Calculated properties

Crystal & Symmetry & Functional & Result \\
\hline
ScAuBeS3 & P3m1, No. 156 & HSE06 hybrid DFT & theoretical band gap E_g 1.88 eV \\
VLi2O2N & Cmc21, No. 36 & HSE06 hybrid DFT & theoretical smallest direct gap 4.04 eV \\
Zn7Ga2H2Te9 & Amm2 & r²SCAN with spin-orbit coupling & bandgap computed using r2SCAN with SOC 1.64 eV \\
Ta2SrS4 & Imm2, No. 44 & r2SCAN meta-GGA & ρ_calc 6.51 g/cm^3 \\